Computed values

With r²SCAN+rVV10//rev-vdW-DF2, we obtain for Ru(CH2CHCHCH2)(CO)3* → Ru(CO)3* + CH2CHCHCH2* on CO-precovered Ru(0001) (7.5 CO/nm²) (1.59 nm² cell) (remark: the same calculation in rev-vdW-DF2 missed its lab check on clean surfaces' barriers; the saddle has no imaginary mode on a rigid slab; it binds differently on the clean surface) an energy of the transition state less that on the clean surface, both relative to the gas of 2.14 eV.

With r²SCAN+rVV10//rev-vdW-DF2, we obtain for the reaction (CH3)3CNH2* → CH3C(CH2)(CH3)NH2* + H* on Rh(111) precovered with 3.0 CH2CHCH2 per nm² (1.01 nm² cell) (remark: the same calculation in rev-vdW-DF2 missed its lab check on clean surfaces' barriers; the slab's lower magnetic state isn't used) an energy of the transition state less that on the clean surface, both relative to the gas of 0.98 eV.

With r²SCAN+rVV10//rev-vdW-DF2, we obtain for the reaction MoO2Br2* + Al* → MoO2Br* + AlBr* on Mo(110) precovered with 14.3 Al per nm² (1.12 nm² cell) (remark: the same calculation in rev-vdW-DF2 missed its lab check on clean surfaces' barriers) an energy of the transition state less that on the clean surface, both relative to the gas of 1.64 eV.

With rev-vdW-DF2, we obtain for Ir(acac)3* ⟶ Ir(CH3C(O)CC(CH3)O)(acac)2* + H* over Ir(211) at a precoverage of 2.2 B nm⁻² (1.82 nm² cell, acac: acetylacetonate) (remark: this method missed its lab check on clean surfaces' barriers; the clean surface was searched harder than the layer) an energy of the transition state less that on the clean surface, both relative to the gas of 0.65 eV.